Simulation summary

[DFT (PBEsol)] Y2GdScS6 in C2/m: net magnetic moment μ = 0.7 μB/atom
[DFT (PBEsol)] Mg2Zr3O8 in #12: calculated energy gap = 3.8 eV